Computed values

With ωB97M-V//ωB97X-D3(BJ), we obtain for the gas-phase dissociation Pt(CO)2(py)⁺ → Pt(CO)(py)⁺ + CO (py: pyridine) (remark: not checked against measurements; far from the other functionals) a dissociation energy at 0 K of 0.91 eV.
With optB88-vdW//rev-vdW-DF2, we obtain for CHCHCHCHCH* formation from adsorbed cyclopentadienyl on Cu(111) (remark: not checked against measurements) a reaction energy (each species adsorbed separately) of 1.56 eV.
Calculations on the reaction Al(C2H5)F* → Al(C2H5)* + F* on Al-terminated NiAl(100) with harmonic transition-state theory on optB88-vdW//rev-vdW-DF2 (remark: the same calculation in rev-vdW-DF2 missed its lab check on barriers) yield a log10 of the forward rate constant in s⁻¹ (200 °C) of 9.1, a log10 of the forward rate constant in s⁻¹ (300 °C) of 9.8, a log10 of the forward rate constant in s⁻¹ (400 °C) of 10.2 and a log10 of the backward rate constant in s⁻¹ (300 °C, per site at unit coverages) of 6.0.
With r2SCAN on r2SCAN+rVV10 geometries, we obtain for a surface O atom (bonded to H and Si, and to Y of the adsorbate; donating an H bond to O; 0.1 Å below the adsorbate-free surface's top heavy atom) beside the adsorbed product of the step O-Y(C5H5)2* + O3 → O-Y(C5H5)(C5H5O3)* (earlier: YCp3 binds at O-H and loses Cp as CpH) on (101)-oriented α-cristobalite SiO2 with a single-silanol surface concentration of 4.9 × 10¹⁴ cm⁻² (adsorbed at an areal density of 0.61/nm²) (remark: the product may have lower forms) a Bader charge of O (ground state) of -1.49 e and a Bader charge of O (with the core hole, counting its charge) of -0.92 e.